Computed values

r²SCAN+rVV10 with independent particles and HSE06's gap, where absorption reaches 1 per μm run on Mg2HgCdSe4 in I-42m finished: E(α = 1 μm⁻¹) = 2.02 eV